Computed values

When CaAgP (calcium silver phosphide) [Pnma] is calculated with DFT-r2SCAN, the conduction-band density-of-states effective mass is 0.37 m₀, the effective density of states in the conduction band at 300 K is 5.6e+18 cm⁻³, the ΔE to next CB is 0.23 eV, the hole effective mass is 0.23 m₀, the hole DOS effective mass is 0.31 m₀ and the effective density of states at the valence band edge at 300 K is 4.3e+18 cm⁻³.